First-principles data

compound  symmetry  method  remark  result
MoWS4  Cm  optB86b-vdW  doubtful: it includes the strain energy of another functional's geometry  ΔH_f -1.02 eV per atom
Hf2VN3  No. 139  PBE  -  DOS within ~0.2 eV of E_F 0.437 states/eV per atom; electron spin polarization in an energy window around E_F 24.28 %; highest spin moment of any atom 1.320 μ_B